Simulation summary

[rVV10] Zr4P2Se3S (Pm, #6), -1.5% uniaxial strain along [100] (remark: without LO-TO splitting): highest optical phonon frequency at Γ = 363 cm⁻¹
[r2SCAN meta-GGA] Sr2Ag6AlGa3 (P-6m2, #187) (remark: without LO-TO splitting): highest optical phonon frequency at Γ = 266 cm⁻¹